* Ti₂MoZr₆N₃ in C2/m: HSE06 hybrid DFT average DOS within approximately ±0.4 eV of the Fermi level 0.528 states/eV per atom
* ZrTa3Si4Te4 in I4mm, +2.4% biaxial strain in the (001) plane, other dimensions held: r2SCAN+D3(BJ) average DOS within approximately ±0.4 eV of the Fermi level 0.356 states/eV per atom, strain-induced change in total energy 16.90 meV atom⁻¹, average in-plane stress (tensile positive) 5.064 GPa
* HfMoZrCN2 in Cmcm, at 8 GPa: HSE06 hybrid DFT average DOS within approximately ±0.4 eV of the Fermi level 0.437 states/eV per atom
* NbV₂S₃ in R32: SCAN average DOS within approximately ±0.4 eV of the Fermi level 0.710 states/eV per atom, formation energy referenced to the P6̄m2 phases of NbS and VS 28.81 meV atom⁻¹
* Sc₃N₂ in C2/m: DFT-LDA average DOS within approximately ±0.4 eV of the Fermi level 0.388 states/eV per atom
* RhPdO₂ in R3̄m: optB88-vdW average DOS within approximately ±0.4 eV of the Fermi level 0.286 states/eV per atom
* TaNbCr₄ in I4̄m2: HSE12s (remark: doubtful: this method may have relaxed the cell to another structure than the given one) average DOS within approximately ±0.4 eV of the Fermi level 0.626 states/eV per atom, largest normal-mode wavenumber at the simulation cell's Brillouin-zone center 410.9 cm-1, formation energy referenced to the Fd3̄m phases of TaCr₂ and NbCr₂ -0.629 meV atom⁻¹
* NbSi₅C₆ in P3m1: r2SCAN+SOC average DOS within approximately ±0.4 eV of the Fermi level 0.181 states/eV per atom
* LuScIn₂ in P4/mmm: optPBE-vdW average DOS within approximately ±0.4 eV of the Fermi level 0.833 states/eV per atom, formation energy referenced to the P4/mmm phases of ScIn and LuIn 7.462 meV atom⁻¹
* Mg₄Ag₃PtSb₄ in P4̄3m: r2SCAN-L average DOS within approximately ±0.4 eV of the Fermi level 0.226 states/eV per atom
* SrPdGe3 in Fmm2: r2SCAN meta-GGA average DOS within approximately ±0.4 eV of the Fermi level 0.323 states/eV per atom
* SrIr2Ge2 in Fmmm: DFT-LDA average DOS within approximately ±0.4 eV of the Fermi level 0.290 states/eV per atom
* MoSi₅Ge₆ in P3m1: PBEsol+SOC average DOS within approximately ±0.4 eV of the Fermi level 0.359 states/eV per atom
* Zr3Ti6C2N in C2/m: DFT (PBEsol) average DOS within approximately ±0.4 eV of the Fermi level 0.835 states/eV per atom, Hill shear modulus 75.51 GPa, Hill-averaged Young's modulus 191.4 GPa, largest normal-mode wavenumber at the simulation cell's Brillouin-zone center 661.3 cm-1, formation energy referenced to the Cmmm phases of ZrTi₂N and ZrTi₂C -2.441 meV atom⁻¹, polycrystalline Poisson's ratio ν (Hill average) 0.267
* CrRu2In in R-3m: optB86b-vdW (remark: not the ground state) average DOS within approximately ±0.4 eV of the Fermi level 1.039 states/eV per atom, largest on-site spin moment 1.628 μ_B
* Sc₄Nb₄Sn₃Ge in I4mm: DFT (PBEsol) average DOS within approximately ±0.4 eV of the Fermi level 0.794 states/eV per atom, largest normal-mode wavenumber at the simulation cell's Brillouin-zone center 253.0 cm-1
* Fe₆AlGaSi₄ in I4/mmm, uniaxial strain ε = -1.5% along [001]: rMGGAC average DOS within approximately ±0.4 eV of the Fermi level 0.530 states/eV per atom
* La₆As₂SbBi₃ in C2/m, at p = 1.5 GPa: HSE06 hybrid DFT average DOS within approximately ±0.4 eV of the Fermi level 0.112 states/eV per atom
* Sn₂WMoTe₈ in P3m1: DFT-LDA average DOS within approximately ±0.4 eV of the Fermi level 0.374 states/eV per atom
* Ba₂PbGe in C2: DFT (PBEsol) average DOS within approximately ±0.4 eV of the Fermi level 0.507 states/eV per atom, largest normal-mode wavenumber at the simulation cell's Brillouin-zone center 145.1 cm-1
* TlInS in P3m1: DFT (PBEsol) (remark: doubtful) average DOS within approximately ±0.4 eV of the Fermi level 0.268 states/eV per atom
* Ti₄Si₃GeS₄ in I4̄2m: DFT-LDA average DOS within approximately ±0.4 eV of the Fermi level 0.264 states/eV per atom
* Pt₂FePd₅ in I4/mmm: TPSS average DOS within approximately ±0.4 eV of the Fermi level 1.228 states/eV per atom, spin polarization near E_F -26.37 %, largest on-site spin moment 3.341 μ_B
* SnZr₃STe₇ in P3m1, under biaxial strain of -3.6% in the (0001) plane, other dimensions fixed: optB88-vdW average DOS within approximately ±0.4 eV of the Fermi level 0.391 states/eV per atom
* RhPdZnIn in Cmm2: r2SCAN meta-GGA average DOS within approximately ±0.4 eV of the Fermi level 0.313 states/eV per atom, largest normal-mode wavenumber at the simulation cell's Brillouin-zone center 210.2 cm-1
* LiRh₂Si in Immm: r2SCAN meta-GGA average DOS within approximately ±0.4 eV of the Fermi level 0.233 states/eV per atom, largest normal-mode wavenumber at the simulation cell's Brillouin-zone center 495.0 cm-1
* Co₂NiSi₃P₆ in C2, (010) in-plane biaxial strain of +2.4%: DFT-LDA average DOS within approximately ±0.4 eV of the Fermi level 0.475 states/eV per atom, strain-induced change in total energy 8.100 meV atom⁻¹, average in-plane stress (tensile positive) 3.459 GPa
* Y₆Si₃Te₂S in C2/m: r2SCAN meta-GGA average DOS within approximately ±0.4 eV of the Fermi level 0.257 states/eV per atom, largest normal-mode wavenumber at the simulation cell's Brillouin-zone center 271.3 cm-1, formation energy referenced to the P4/mmm phases of Y₂SiTe and Y₂SiS 5.190 meV atom⁻¹
* CoS in P4/nmm: PBEsol+SOC average DOS within approximately ±0.4 eV of the Fermi level 0.842 states/eV per atom, largest on-site spin moment 0.416 μ_B, maximum absolute local orbital moment 0.008 μ_B
* HfTiTe4 in I-4m2: r2SCAN meta-GGA average DOS within approximately ±0.4 eV of the Fermi level 0.520 states/eV per atom
* SnAs₃ in Pmm2: r2SCAN meta-GGA average DOS within approximately ±0.4 eV of the Fermi level 0.360 states/eV per atom, largest normal-mode wavenumber at the simulation cell's Brillouin-zone center 230.1 cm-1
* In₂Al₂NSb₃ in Pmm2: DFT-LDA average DOS within approximately ±0.4 eV of the Fermi level 0.198 states/eV per atom